{"compound": "PbSnSSe", "space_group": "R-3m", "method": "DFT-HSE06", "energy of formation [eV/atom]": -0.5}